{"compound": "melt-quenched amorphous InGaZnO₄ (quench rate 3 K/ps)", "system": "In atom (bonded to 5 O; 3.83 Å from the defect) at an O vacancy holding one H (charge +1; as H on metal; the missing O was bonded to 3 Ga; nearest metals Ga at 1.6 Å, Ga at 2.1 Å, Ga at 2.7 Å, Ga at 2.8 Å and In at 3.3 Å)", "method": "HSE06 on r2SCAN geometries", "remark": "such values missed their lab check, which had only other elements; a learned potential made the glass; includes a lasting rearrangement of the glass", "¹¹⁵In nuclear quadrupole coupling constant (C_Q) [MHz]": -317}